Calculated properties

crystal; system; theory; remark; number of free holes per dopant
boron-doped 4H-SiC (P6_3mc) containing 3.0×10²¹ cm⁻³ of substitutional B_Si (6.25% of that sublattice); periodically repeated neutral dopants, h site coordinated by 4 C, r2SCAN lattice constants of the pristine host, site symmetry 3m, no SOC; r2SCAN; "not checked against measurements; another form is close in energy, and other methods may prefer it"; 1